Simulation summary

Formula  Space group  System  Functional  E_vac − E_CBM [eV]
Ba₃Fe₂O₆  I4/mmm, tetragonal  (001) face, O termination above Ba, from the bulk band edges  HSE  1.33